First-principles data

## a-InGaZnO4 (low density, 5.53 g/cc), Zn atom (bonded to 4 O; 2.74 Å from the defect) at interstitial H (charge +1; as a hydroxyl; nearest metals Ga at 2.3 Å, Zn at 2.3 Å, Zn at 2.7 Å, Ga at 2.8 Å and In at 3.0 Å)
LAK on r²SCAN geometries results
remark: such values missed their lab check; a learned potential made the glass; the sign means little, as η is near 1
⁶⁷Zn C_Q: -13.6 MHz

## amorphous In-Ga-Zn oxide (In:Ga:Zn = 5:1:6), Zn atom (neighbours O at 1.97, 1.98 and 1.98 Å; H at 1.59 Å; nearest metal Zn at 2.84 Å; 1.59 Å from the defect) at an O vacancy with one H 2.5 Å away (charge -1; as H on metal; the missing O was bonded to 2 In and 2 Zn; the metals nearest to the vacant site are In at 1.6 Å, In at 1.9 Å, In at 2.5 Å, Zn at 2.5 Å and Zn at 2.8 Å)
LAK on r²SCAN geometries results
remark: such values missed their lab check; a learned potential made the glass; it may ionize in a larger cell; metals trap two of the electrons, and in HSE06 such forms are almost never as stable as charge +1; includes a lasting rearrangement of the glass
⁶⁷Zn C_Q: 12.4 MHz
quadrupole asymmetry parameter η: 0.07

## amorphous mixed oxide of indium, gallium and zinc in the atomic proportions 1:1:2, Zn atom (bonded to 5 O; 2.92 Å from the defect) at an O vacancy holding one H (charge +1; as H on metal; the missing O was bonded to 1 In, 1 Ga and 2 Zn; nearest metals Ga at 1.8 Å, Zn at 2.2 Å, In at 2.5 Å, Zn at 2.9 Å and Ga at 3.2 Å)
r²SCAN results
remark: such values missed their lab check; a learned potential made the glass
⁶⁷Zn C_Q: 16.0 MHz
quadrupole asymmetry parameter η: 0.82

## amorphous Ga-Zn oxide (Ga:Zn = 1:1), Zn atom (bonded to 4 O; to 5 O without the defect; 3.78 Å from the defect) at interstitial H (charge -1; as H on metal; nearest metals Ga at 1.5 Å, Zn at 2.1 Å, Ga at 2.7 Å, Zn at 2.9 Å and Ga at 3.1 Å)
HSE06 on r²SCAN geometries results
remark: such values missed their lab check; a learned potential made the glass; usually not the lowest form at this charge
⁶⁷Zn C_Q: 41.7 MHz

## amorphous mixed oxide of indium, gallium and zinc in the atomic proportions 1:3:6, Zn atom (bonded to 4 O; to 5 O without the defect; 2.52 Å from the defect) at an O vacancy (charge +2; the missing O was bonded to 2 Ga and 1 Zn; nearest metals Ga at 2.0 Å, Zn at 2.5 Å, Zn at 3.1 Å, Ga at 3.2 Å and Zn at 3.4 Å)
r²SCAN results
remark: such values missed their lab check; a learned potential made the glass; includes a lasting rearrangement of the glass; the sign means little, as η is near 1
⁶⁷Zn C_Q: -18.0 MHz
quadrupole asymmetry parameter η: 0.91

## amorphous Ga-Zn mixed oxide with a molar Ga-to-Zn ratio of 1:5, Zn atom (neighbours O at 1.90, 1.92, 2.00 and 2.19 Å; nearest metal Ga at 3.06 Å; 2.63 Å from the defect) at interstitial H (charge +1; as a hydroxyl; nearest metals Zn at 2.4 Å, Ga at 2.5 Å, Zn at 2.6 Å, Ga at 2.6 Å and Zn at 2.8 Å)
r²SCAN results
remark: such values missed their lab check; a learned potential made the glass
⁶⁷Zn C_Q: 26.4 MHz
quadrupole asymmetry parameter η: 0.68

## amorphous In-Zn oxide (In:Zn = 1:2), Zn atom (bonded to 4 O; 3.99 Å from the defect) at interstitial H (charge -1; as H on metal; nearest metals Zn at 1.6 Å, In at 1.8 Å, Zn at 2.3 Å, Zn at 3.3 Å and In at 3.4 Å)
LAK on r²SCAN geometries results
remark: such values missed their lab check; a learned potential made the glass; usually not the lowest form at this charge
⁶⁷Zn C_Q: 22.3 MHz

## amorphous In-Zn oxide (In:Zn = 1:5), Zn atom (bonded to 4 O at 1.88 to 2.17 Å) (the higher in coupling of 2 such), defect-free, quenched sample 4
r²SCAN results
remark: such values missed their lab check; a learned potential made the glass
⁶⁷Zn C_Q: 41.3 MHz
quadrupole asymmetry parameter η: 0.59

## amorphous mixed oxide of indium, gallium and zinc in the atomic proportions 1:1:4, Zn atom (bonded to 4 O; 3.73 Å from the defect) at interstitial H (charge -1; as a hydroxyl; nearest metals Zn at 2.3 Å, Zn at 2.5 Å, Zn at 2.5 Å, Zn at 2.6 Å and Ga at 2.9 Å)
HSE06 on r²SCAN geometries results
remark: such values missed their lab check; a learned potential made the glass; it may ionize in a larger cell; metals trap two of the electrons, and in HSE06 such forms are almost never as stable as charge +1; includes a lasting rearrangement of the glass
⁶⁷Zn C_Q: 32.6 MHz

## amorphous mixed oxide of indium, gallium and zinc in the atomic proportions 1:2:1, Zn atom (with a share of the trapped electrons; neighbours O at 1.95, 1.97 and 2.00 Å; nearest metal In at 2.64 Å; 5.17 Å from the defect) at interstitial H (charge -1; as a hydroxyl; nearest metals In at 2.6 Å, In at 2.6 Å, Ga at 2.7 Å, Ga at 2.8 Å and Ga at 3.0 Å)
LAK on r²SCAN geometries results
remark: such values missed their lab check; a learned potential made the glass; metals trap two of the electrons, and in HSE06 such forms are almost never as stable as charge +1; includes a lasting rearrangement of the glass
⁶⁷Zn C_Q: 14.2 MHz
quadrupole asymmetry parameter η: 0.47

## amorphous mixed oxide of indium, gallium and zinc in the atomic proportions 1:4:1, Zn atom (bonded to 4 O; 2.88 Å from the defect) at an O vacancy holding two H (charge 0; as two H on metals; the missing O was bonded to 3 Ga; nearest metals Ga at 2.1 Å, Ga at 2.3 Å, Ga at 2.9 Å, Zn at 3.0 Å and Ga at 3.2 Å)
LAK on r²SCAN geometries results
remark: such values missed their lab check; a learned potential made the glass; includes a lasting rearrangement of the glass
⁶⁷Zn C_Q: 8.9 MHz

## amorphous mixed oxide of indium, gallium and zinc in the atomic proportions 2:3:1, Zn atom (bonded to 4 O; 3.82 Å from the defect) at an O vacancy (charge 0; the missing O was bonded to 2 Ga and 1 Zn; nearest metals Ga at 1.6 Å, Ga at 1.7 Å, Zn at 2.7 Å, Ga at 3.4 Å and Zn at 3.5 Å)
LAK on r²SCAN geometries results
remark: such values missed their lab check; a learned potential made the glass
⁶⁷Zn C_Q: 34.8 MHz

## amorphous In-Zn mixed oxide with a molar In-to-Zn ratio of 1:3, Zn atom (bonded to 4 O; 3.79 Å from the defect) at an O vacancy holding one H (charge +1; as H on metal; the missing O was bonded to 1 In and 3 Zn; nearest metals Zn at 2.0 Å, Zn at 2.1 Å, In at 2.4 Å, Zn at 2.8 Å and Zn at 3.4 Å)
LAK on r²SCAN geometries results
remark: such values missed their lab check; a learned potential made the glass
⁶⁷Zn C_Q: 23.8 MHz

## amorphous Ga-Zn mixed oxide with a molar Ga-to-Zn ratio of 5:1, Zn atom (bonded to 4 O at 1.97 to 2.04 Å), defect-free, quenched sample 6
r²SCAN results
remark: such values missed their lab check; a learned potential made the glass
⁶⁷Zn C_Q: 15.9 MHz
quadrupole asymmetry parameter η: 0.50

## amorphous mixed oxide of indium, gallium and zinc in the atomic proportions 3:2:1, Zn atom (bonded to 4 O at 1.93 to 2.02 Å) (the higher in coupling of 2 such), defect-free, quenched sample 7
HSE06 on r²SCAN geometries results
remark: such values missed their lab check; a learned potential made the glass
⁶⁷Zn C_Q: 25.5 MHz

## amorphous In-Zn mixed oxide with a molar In-to-Zn ratio of 2:1, Zn atom (bonded to 5 O; 2.36 Å from the defect) at interstitial H (charge -1; as a hydroxyl; nearest metals Zn at 2.1 Å, Zn at 2.4 Å, In at 2.7 Å, In at 2.8 Å and In at 2.9 Å)
r²SCAN results
remark: such values missed their lab check; a learned potential made the glass; it may ionize in a larger cell; metals trap two of the electrons, and in HSE06 such forms are almost never as stable as charge +1
⁶⁷Zn C_Q: 20.1 MHz
quadrupole asymmetry parameter η: 0.26